amorphous Si2N2O (1.7 NH2/nm², 3.4 OH/nm², 3.4 NH/nm²), reaction AsH3 → AsH2* + H* (with the H going to the surface's N or O, opening one of the surface's Si-N bonds), in-plane cell area 1.18 nm² | r²SCAN+rVV10 (remark: one patch of a glass that a learned potential made; the slab has a lower form) | H-N distance at the transition state (a bond that the reaction forms): 1.03 Å | As-Si distance at the transition state (a bond that the reaction forms): 3.09 Å | As-H distance at the transition state (a bond that the reaction breaks): 2.80 Å | N-Si distance at the transition state (a bond that the reaction breaks): 1.92 Å | lower bound on the transition state's imaginary frequency: 85 cm-1 | zero-point correction to the transition-state energy (relative to the separated reactants): 0.14 eV
a-Al2O3 (7.2 OH/nm²), reaction O-H* + SiMe2(nOct)(NMe2) → O-SiMe2(nOct)* + HNMe2 (SiMe2(nOct)(NMe2) = (dimethylamino)dimethyl(octyl)silane), in-plane cell area 2.22 nm² | r²SCAN+rVV10 (remark: one patch of a glass that a learned potential made; the slab has a lower form) | H-N distance at the transition state (a bond that the reaction forms): 1.03 Å | Si-O distance at the transition state (a bond that the reaction forms): 1.84 Å | O-H distance at the transition state (a bond that the reaction breaks): 2.34 Å | Si-N distance at the transition state (a bond that the reaction breaks): 2.13 Å | lower bound on the transition state's imaginary frequency: 47 cm-1 | zero-point correction to the transition-state energy (relative to the separated reactants): 0.16 eV
a-SiO2 (4.1 OH/nm²), reaction O-H* + BuCN → O-(BuCN·H)* (BuCN = pentanenitrile), in-plane cell area 1.45 nm² | r²SCAN+rVV10 (remark: one patch of a glass that a learned potential made; the slab has a lower form) | H-N distance at the transition state (a bond that the reaction forms): 1.16 Å | C-O distance at the transition state (a bond that the reaction forms): 2.01 Å | O-H distance at the transition state (a bond that the reaction breaks): 1.35 Å | lower bound on the transition state's imaginary frequency: 820 cm-1 | zero-point correction to the transition-state energy (relative to the separated reactants): -0.12 eV
clean (111) surface of Cu, reaction aniline → NHPh* + H* (dissociative adsorption), in-plane supercell area 0.88 nm² | r²SCAN+rVV10 | H-N distance at the transition state (a bond that the reaction breaks): 1.62 Å | lower bound on the transition state's imaginary frequency: 1067 cm-1